Calculated properties

When Tb11Ni4In9 [Cmmm] is calculated with r2SCAN meta-GGA, the principal EFG component V_zz at the Ni site is 6.10 ×10²¹ V/m², the electric field gradient asymmetry η at the nickel nucleus is 0.62, the magnitude of C_Q(Ni) is 23.9 MHz and the highest nuclear quadrupole resonance frequency of nickel is 12.7 MHz.

When C10H14Cl6N4Sn [P-1] is calculated with r2SCAN+rVV10, the principal EFG component V_zz at the Sn site is 0.79 ×10²¹ V/m² and the electric field gradient asymmetry η at the tin nucleus is 0.25.

When Y₃Pd₁₃B₂ [P6/mmm, no. 191] is calculated with r2SCAN meta-GGA, the principal EFG component V_zz at the B site is -0.63 ×10²¹ V/m², the electric field gradient asymmetry η at the boron nucleus is 0.00, the magnitude of C_Q(B) is 0.618 MHz and the highest nuclear quadrupole resonance frequency of boron is 0.309 MHz.

When Cs₂MnVSe₄ [Fddd, no. 70] is calculated with r2SCAN+rVV10, the principal EFG component V_zz at the Se site is 1.25 ×10²¹ V/m² and the electric field gradient asymmetry η at the selenium nucleus is 0.87.